When CaSb2Se2F4 (space group I4/mmm) is calculated with r2SCAN, the ρ is 5.69 g/cm³, the energy relative to the most stable decomposition products is 144 meV atom⁻¹ and the cohesive energy per atom is 3.85 eV/atom.